## a regular Si-N bond near the interface of Si3N4 on Si(001), 0.5 Å into the Si from interface 1, total charge 0, reaction: Si-N + H2 → Si-H + H-N
r2SCAN + harmonic transition-state theory results
remark: one path at one site in one model; only H's modes are counted; no tunnelling; not checked against measurements
H/D KIE for the forward step at 125 °C: 2.2
H/D KIE for the forward step at 400 °C: 2.1
H/D KIE for the reverse step at 125 °C: 4.3
H/D KIE for the reverse step at 400 °C: 2.6

## V_O near the a-ZrO₂/a-Al₂O₃ interface, 0.1 Å into the amorphous Al2O3 from interface 1, total charge +2, reaction: H in the O vacancy + H on a nearby anion → the vacancy + H2
r2SCAN + harmonic transition-state theory results
remark: one path at one site in one model; only H's modes are counted, with one too many at the saddle; no tunnelling; not checked against measurements
H/D KIE for the forward step at 125 °C: 1.7
H/D KIE for the forward step at 400 °C: 1.4
H/D KIE for the reverse step at 125 °C: 1.3
H/D KIE for the reverse step at 400 °C: 1.3

## regular Al-O bond near the interface of Al2O3 on Al0.25Ga0.75N(0001), 1.6 Å into the amorphous Al2O3 from interface 1, the Ga face, (0001), of Al0.25Ga0.75N against Al2O3, total charge 0, reaction: Al-O + H2 → Al-H + H-O
r2SCAN + harmonic transition-state theory results
remark: one path at one site in one model; only H's modes are counted, with one too many at the saddle; no tunnelling; not checked against measurements
H/D KIE for the forward step at 125 °C: 1.4
H/D KIE for the forward step at 400 °C: 1.4

## a regular O atom near the interface of amorphous Al2O3 on amorphous InGaZnO4, 5.1 Å into the amorphous Al2O3 from interface 1, total charge +1, reaction: O-H → H on another O, sought towards the channel's middle
r2SCAN + harmonic transition-state theory results
remark: one path at one site in one model; only H's modes are counted; no tunnelling; not checked against measurements
H/D KIE for the forward step at 125 °C: 3.2
H/D KIE for the forward step at 400 °C: 2.2
H/D KIE for the reverse step at 125 °C: 2.7
H/D KIE for the reverse step at 400 °C: 1.9

## C DB with three Si nearest neighbours near the interface of SiO₂/4H-SiC, polar faces, 0.8 Å into the 4H-SiC from interface 2, the C face, (000-1), of 4H-SiC against SiO2, total charge 0, reaction: C-H + H′2 → C-H′ + HH′
r2SCAN + harmonic transition-state theory results
remark: one path at one site in one model; only H's modes are counted, with one too many at the saddle; no tunnelling; the same calculation in HSE06 missed its lab check
H/D KIE for the forward step at 125 °C: 0.8
H/D KIE for the forward step at 400 °C: 1.0
H/D KIE for the reverse step at 125 °C: 0.8
H/D KIE for the reverse step at 400 °C: 1.0

## V_O defect in the interface region of a-HfO₂ on a-SiO₂, interface model 2, 1.2 Å into the amorphous SiO2 from interface 1, total charge 0, reaction: Si-Si + a free H atom → Si• + H-Si, or a bridge of H
r2SCAN + harmonic transition-state theory results
remark: one path at one site in one model; only H's modes are counted; no tunnelling; not checked against measurements
H/D KIE for the forward step at 125 °C: 1.3
H/D KIE for the forward step at 400 °C: 1.4
H/D KIE for the reverse step at 125 °C: 4.1
H/D KIE for the reverse step at 400 °C: 2.2

## V_O defect in the vicinity of the interface between a-Al₂O₃ and the (001) surface of SnO, 2.7 Å into the SnO from interface 1, total charge +1, reaction: H in the O vacancy → the vacancy + H on a nearby anion
r2SCAN+rVV10 + harmonic transition-state theory results
remark: one path at one site in one model; only H's modes are counted; no tunnelling; not checked against measurements
H/D KIE for the forward step at 125 °C: 1.5
H/D KIE for the forward step at 400 °C: 1.4
H/D KIE for the reverse step at 125 °C: 5.4
H/D KIE for the reverse step at 400 °C: 2.8

## C dangling bond (backed by three C) near the interface of SiO2 on diamond(111), 0.7 Å into the diamond from interface 1, total charge 0, reaction: C• + H2 → C-H + H
r2SCAN + harmonic transition-state theory results
remark: one path at one site in one model; only H's modes are counted; no tunnelling; not checked against measurements
H/D KIE for the forward step at 125 °C: 2.8
H/D KIE for the forward step at 400 °C: 2.3
H/D KIE for the reverse step at 125 °C: 2.4
H/D KIE for the reverse step at 400 °C: 1.9

## N vacancy near the interface of Si₃N₄ deposited on the polar faces of Al₀.₂₅Ga₀.₇₅N, 1.2 Å into the amorphous Si3N4 from interface 1, the metal face, (0001), of Al0.25Ga0.75N against Si3N4, total charge +2, reaction: H in the N vacancy → the vacancy + H on a nearby anion
r2SCAN + harmonic transition-state theory results
remark: one path at one site in one model; a higher saddle may be missing; more than one step, with one saddle converged; only H's modes are counted, with one too many at the saddle; no tunnelling; not checked against measurements
H/D KIE for the forward step at 125 °C: 0.5
H/D KIE for the forward step at 400 °C: 0.7

## V_O near the a-Al₂O₃/a-InGaZn₄O₇ interface, 6.4 Å into the amorphous InGaZn4O7 from interface 1, total charge +2, reaction: H in the O vacancy + H on a nearby anion → the vacancy + H2
r2SCAN + harmonic transition-state theory results
remark: one path at one site in one model; a doubtful saddle; no saddle lies above both ends; only H's modes are counted; no tunnelling; not checked against measurements
H/D KIE for the forward step at 125 °C: 1.4
H/D KIE for the forward step at 400 °C: 1.0

## Si(001)/Si₂N₂O interface, Si dangling bond (backed by three Si, a centre of the Pb family) near the interface, 0.8 Å into the Si from interface 1, total charge 0, reaction: Si• + H2 → Si-H + H
r2SCAN + harmonic transition-state theory results
remark: one path at one site in one model; the released atom ends up bonded, not free; an end point may not be fully relaxed; more than one step, with one saddle converged; the path dips below its start; only H's modes are counted; no tunnelling; the same calculation in HSE06 missed its lab check
H/D KIE for the forward step at 125 °C: 4.3
H/D KIE for the forward step at 400 °C: 2.7

## V_O near the a-Hf₀.₅Zr₀.₅O₂/a-SiO₂ interface, 0.3 Å into the amorphous Hf0.5Zr0.5O2 from interface 1, total charge +1, reaction: H in the O vacancy → the vacancy + H on a nearby anion
r2SCAN + harmonic transition-state theory results
remark: one path at one site in one model; only H's modes are counted, with one too many at the saddle; no tunnelling; not checked against measurements
H/D KIE for the forward step at 125 °C: 1.4
H/D KIE for the forward step at 400 °C: 1.2

## a regular O atom near the interface of amorphous HfO2 on amorphous In2O3, 0.6 Å into the amorphous In2O3 from interface 1, total charge +1, reaction: O-H → H on another O, sought towards the channel's middle
r2SCAN + harmonic transition-state theory results
remark: one path at one site in one model; only H's modes are counted, with one too many at the saddle; no tunnelling; not checked against measurements
H/D KIE for the forward step at 125 °C: 2.1
H/D KIE for the forward step at 400 °C: 1.5
H/D KIE for the reverse step at 125 °C: 2.2
H/D KIE for the reverse step at 400 °C: 1.6

## an O vacancy near the interface of amorphous Al2O3 on amorphous SiO2, 0.6 Å into the amorphous Al2O3 from interface 1, total charge +1, reaction: H in the O vacancy → the vacancy + H on a nearby anion
r2SCAN + harmonic transition-state theory results
remark: one path at one site in one model; only H's modes are counted; no tunnelling; not checked against measurements
H/D KIE for the forward step at 125 °C: 2.5
H/D KIE for the forward step at 400 °C: 1.8
H/D KIE for the reverse step at 125 °C: 4.2
H/D KIE for the reverse step at 400 °C: 2.5

## V_O near the a-SiO₂/a-InGaZnO₄ interface, 2.2 Å into the amorphous InGaZnO4 from interface 1, total charge 0, reaction: the O vacancy + H2 → 2 H on its cations
r2SCAN + harmonic transition-state theory results
remark: one path at one site in one model; may include a change elsewhere in the stack; only H's modes are counted; no tunnelling; not checked against measurements
H/D KIE for the forward step at 125 °C: 3.4
H/D KIE for the forward step at 400 °C: 2.5
H/D KIE for the reverse step at 125 °C: 1.9
H/D KIE for the reverse step at 400 °C: 1.6

## V_O near the a-HfO₂/a-InGaZnO₄ interface, 6.3 Å into the amorphous InGaZnO4 from interface 1, total charge +1, reaction: H in the O vacancy → the vacancy + H on a nearby anion
r2SCAN + harmonic transition-state theory results
remark: one path at one site in one model; only H's modes are counted; no tunnelling; not checked against measurements
H/D KIE for the forward step at 125 °C: 2.0
H/D KIE for the forward step at 400 °C: 1.6
H/D KIE for the reverse step at 125 °C: 5.3
H/D KIE for the reverse step at 400 °C: 2.7

## O vacancy in the near-interface region of SiO₂ on strained Si₀.₇₅Ge₀.₂₅(001) (matched to Si), 0.1 Å into the amorphous SiO2 from interface 1, total charge 0, reaction: Si-Si + H2O → Si-OH + H-Si
r2SCAN + harmonic transition-state theory results
remark: one path at one site in one model; only H's modes are counted, with one too many at the saddle; no tunnelling; not checked against measurements
H/D KIE for the forward step at 125 °C: 2.5
H/D KIE for the forward step at 400 °C: 1.6
H/D KIE for the reverse step at 125 °C: 1.3
H/D KIE for the reverse step at 400 °C: 1.1

## Ge dangling bond back-bonded to two Ge and one O near the GeO₂/Ge(001) interface, 0.9 Å into the Ge from interface 1, total charge +1, reaction: Ge-H + H on an anion → bare Ge + H2
r2SCAN + harmonic transition-state theory results
remark: one path at one site in one model; the reactants have a lower arrangement; only H's modes are counted; no tunnelling; not checked against measurements
H/D KIE for the forward step at 125 °C: 3.4
H/D KIE for the forward step at 400 °C: 2.2

## Si dangling bond back-bonded to two Si and one O near the HfSiO₄/Si(001) interface, 0.6 Å into the Si from interface 2, the lower (001) face of Si against HfSiO4, total charge 0, reaction: Si• + HF → Si-F + H
r2SCAN + harmonic transition-state theory results
remark: one path at one site in one model; the released atom ends up bonded, not free; only H's modes are counted, with one too many at the saddle; no tunnelling; not checked against measurements
H/D KIE for the forward step at 125 °C: 2.8
H/D KIE for the forward step at 400 °C: 1.7
H/D KIE for the reverse step at 125 °C: 1.2
H/D KIE for the reverse step at 400 °C: 1.1

## Si4O5N2 on Si(001), Si dangling bond (backed by three Si, a model of the Pb1 centre) near the interface, 1.0 Å into the Si from interface 2, total charge -1, reaction: Si-H + H in a bond of the channel → bare Si + H2
r2SCAN + harmonic transition-state theory results
remark: one path at one site in one model; the bonds that change differ from those named; only H's modes are counted; no tunnelling; the same calculation in HSE06 missed its lab check
H/D KIE for the forward step at 125 °C: 3.2
H/D KIE for the forward step at 400 °C: 2.1
H/D KIE for the reverse step at 125 °C: 3.3
H/D KIE for the reverse step at 400 °C: 2.5

## three-coordinated Si bonded to one Ge, one O and one Si near the interface of HfO₂/SiO₂ on Si₀.₅Ge₀.₅(001) biaxially strained to Si, 0.4 Å into the Si0.5Ge0.5 from interface 4, the lower (001) face of Si0.5Ge0.5 against SiO2, total charge +1, reaction: Si-H + H on an anion → bare Si + H2
r2SCAN + harmonic transition-state theory results
remark: one path at one site in one model; the reactants have a lower arrangement; only H's modes are counted; no tunnelling; the same calculation in HSE06 missed its lab check
H/D KIE for the forward step at 125 °C: 6.0
H/D KIE for the forward step at 400 °C: 3.0

## a Ge dangling bond (backed by two Ge and one Si) near the interface of SiO2 on relaxed Si0.25Ge0.75(001), 0.5 Å into the Si0.25Ge0.75 from interface 2, total charge +1, reaction: Ge-H + H on an anion → bare Ge + H2
r2SCAN + harmonic transition-state theory results
remark: one path at one site in one model; only H's modes are counted; no tunnelling; the same calculation in HSE06 missed its lab check
H/D KIE for the forward step at 125 °C: 3.0
H/D KIE for the forward step at 400 °C: 2.1
H/D KIE for the reverse step at 125 °C: 1.8
H/D KIE for the reverse step at 400 °C: 1.9

## regular Si–Si linkage near the (001) Si/SiO₂ interface (model #2), 1.9 Å into the Si from interface 1, total charge 0, reaction: Si-Si + H2O → Si-OH + H-Si
r2SCAN + harmonic transition-state theory results
remark: one path at one site in one model; only H's modes are counted; no tunnelling; not checked against measurements
H/D KIE for the forward step at 125 °C: 4.7
H/D KIE for the forward step at 400 °C: 2.6
H/D KIE for the reverse step at 125 °C: 2.0
H/D KIE for the reverse step at 400 °C: 1.7

## Ga dangling-bond centre with two As and one O neighbours near the interface of Al₂O₃ and cation-terminated In₀.₅Ga₀.₅As(001), 0.5 Å into the In0.5Ga0.5As from interface 1, the upper cation-terminated (001) face of In0.5Ga0.5As against Al2O3, total charge 0, reaction: Ga• + H2 → Ga-H + H
r2SCAN + harmonic transition-state theory results
remark: one path at one site in one model; the released atom ends up bonded, not free; only H's modes are counted; no tunnelling; not checked against measurements
H/D KIE for the forward step at 125 °C: 3.9
H/D KIE for the forward step at 400 °C: 2.7

## Ge dangling bond back-bonded to two Ge and one O near the Al₂O₃/Ge(001) interface, 0.9 Å into the Ge from interface 1, the upper (001) face of Ge against Al2O3, total charge 0, reaction: Ge• + H2 → Ge-H + H
r2SCAN + harmonic transition-state theory results
remark: one path at one site in one model; the released atom ends up bonded, not free; only H's modes are counted; no tunnelling; not checked against measurements
H/D KIE for the forward step at 125 °C: 4.0
H/D KIE for the forward step at 400 °C: 2.8

## three-coordinated Si bonded to one Ge, one O and one Si near the interface of HfO₂/SiO₂ on Si₀.₇₅Ge₀.₂₅(001) biaxially strained to Si, 0.6 Å into the Si0.75Ge0.25 from interface 1, the upper (001) face of Si0.75Ge0.25 against SiO2, total charge 0, reaction: Si-H → H in one of that atom's back bonds
r2SCAN + harmonic transition-state theory results
remark: one path at one site in one model; only H's modes are counted, with one too many at the saddle; no tunnelling; the same calculation in HSE06 missed its lab check
H/D KIE for the forward step at 125 °C: 1.3
H/D KIE for the forward step at 400 °C: 1.2

## oxygen vacancy near the Al₂O₃/GaN(0001) interface, 0.8 Å into the amorphous Al2O3 from interface 1, the Ga face, (0001), of GaN against Al2O3, total charge +2, reaction: H in the O vacancy + H on a nearby anion → the vacancy + H2
r2SCAN + harmonic transition-state theory results
remark: one path at one site in one model; only H's modes are counted; no tunnelling; not checked against measurements
H/D KIE for the forward step at 125 °C: 4.2
H/D KIE for the forward step at 400 °C: 2.5
H/D KIE for the reverse step at 125 °C: 2.5
H/D KIE for the reverse step at 400 °C: 2.2

## an O vacancy near the interface of amorphous HfO2 on amorphous InGa3Zn2O8, 0.7 Å into the amorphous InGa3Zn2O8 from interface 2, total charge +2, reaction: H in the O vacancy + H on a nearby anion → the vacancy + H2
r2SCAN + harmonic transition-state theory results
remark: one path at one site in one model; the reactants have a lower arrangement; the start differs between HSE06 and r2SCAN; only H's modes are counted; no tunnelling; not checked against measurements
H/D KIE for the forward step at 125 °C: 2.8
H/D KIE for the forward step at 400 °C: 2.0

## regular Si-Ge bond near the interface of SiO2 on Ge(001), 0.2 Å into the amorphous SiO2 from interface 2, total charge 0, reaction: Si-Ge + H2 → Si-H + H-Ge
r2SCAN + harmonic transition-state theory results
remark: one path at one site in one model; the reactants have a lower arrangement; only H's modes are counted; no tunnelling; not checked against measurements
H/D KIE for the forward step at 125 °C: 2.2
H/D KIE for the forward step at 400 °C: 2.1

## V_O near the a-HfO₂/a-Al₂O₃ interface, 0.9 Å into the amorphous Al2O3 from interface 1, total charge +1, reaction: H in the O vacancy → the vacancy + H on a nearby anion
r2SCAN + harmonic transition-state theory results
remark: one path at one site in one model; only H's modes are counted; no tunnelling; not checked against measurements
H/D KIE for the forward step at 125 °C: 1.5
H/D KIE for the forward step at 400 °C: 1.5